AlGaSb2 (P-4m2, #115), K at the Ga position (K_{Ga}), atomically ordered alloy; DD-RSH-CAM (remark: a charge may not be stable); zero-phonon line energy E_ZPL for capture of an electron by the defect with charge -1 0.60 eV; E_rel (e⁻ capture at q = -1) 0.28 eV; average phonon energy for electron capture in charge state -1 11 meV; lower bound on the HR factor for electron capture at charge -1 26.1; configuration-coordinate crossing-point barrier for electron capture by the -1 charge state 0.09 eV; Eem (radiative e⁻ capture, initial charge -1) 0.32 eV
bare Ge(100), with buckled dimers (p(2×2)), reaction Ti(NMe2)4 → Ti(NMe2)3* + NMe2* (dissociative adsorption), 1.28 nm² cell; rev-vdW-DF2//r²SCAN+rVV10 (remark: r2SCAN+rVV10 missed its lab check on barriers; a higher saddle may lie on the way; the saddle covers only a later part of the step; the saddle covers only part of the step); reverse activation barrier Ea(rev) 0.41 eV
polar o-phase (Pca21) Hf0.5Zr0.5O2 (111) layer between two grounded Ir (111) contacts, 6 cation planes thick, ordered alloy, fcc Ir strained to fit the film, abrupt single-domain model, polarization counted from cubic fluorite, with 1/2 O removed and 1/2 N added for each outermost cation at its top interface, polarized toward the top interface, planes counted from the interface that the polarization points away from; r²SCAN+rVV10 (remark: not checked against measurements); layer-projected DOS at the Fermi energy, cation layer 1 0.042 per eV per cation; layer-projected DOS at the Fermi energy, cation layer 2 0.0026 per eV per cation; layer-projected DOS at the Fermi energy, cation layer 3 0.00016 per eV per cation; layer-projected DOS at the Fermi energy, cation layer 4 0.00017 per eV per cation; layer-projected DOS at the Fermi energy, cation layer 5 0.0034 per eV per cation; layer-projected DOS at the Fermi energy, cation layer 6 0.068 per eV per cation
wurtzite GaN (P63mc), Mg on Ga's site next to Zn on Ga's site, in its lowest form at each charge; DFT-r2SCAN (remark: the pair may not be bound; not checked against measurements); lowest eigenvalue of the elastic dipole tensor in charge state -2, with the Fermi level at the VBM (positive for lattice expansion) 4.7 eV; P2 (principal elastic dipole components ordered P1 ≤ P2 ≤ P3, positive = expansive), q = -2, EF = E_VBM 4.9 eV; elastic dipole tensor, max. principal value (q = -2, EF at VBM, > 0 for expansion) 9.3 eV